La10NiSi5 (space group Fmm2) by r²SCAN -> d ln μ/d ln V of the magnetic moment μ 3.45, bulk modulus 48.0 GPa